Calculated properties

The reaction CuCl(py)2* + H* (on O) → Cu vacancy holding 1 H + CuCl(py)2(g) (py = pyridine) at a top Cu atom (originally bonded to 1 O) on bare Cu2O(111) (1.24 nm² cell) was studied in RPBE//r2SCAN+rVV10 (remark: not checked against measurements; another spin state is close in energy; crowded by its periodic images; its electronic state is in doubt), where its energy required for desorption of the etch product equals 0.63 eV.

Within RPBE//r2SCAN+rVV10, the reaction Al(Me2amd)2* + F* → Al vacancy + AlF(Me2amd)2(g) (Me2amd = N,N'-dimethylacetamidinate) at a top Al atom (originally bonded to 3 F and 3 O) on fluorinated α-phase Al2O3(0001) with 10.2 F per square nanometre (reconstructed surface, 1.37 nm² cell) (remark: not checked against measurements; the surface has many rebuilt forms, and lower ones may exist) is found to have an energy required for desorption of the etch product of 2.70 eV.